Calculated properties

| Formula | Symmetry | System | Functional | Density of states within about 0.2 eV of the Fermi level [states/eV per atom] |
|---|---|---|---|---|
| AsP | - | slab model of the (11-20) surface, ~9 Å thick, outermost As replaced by Ge | revPBE | 0.543 |
| ZrS(001) | P4/nmm, tetragonal | 21.4 Å slab | PW91 | 0.570 |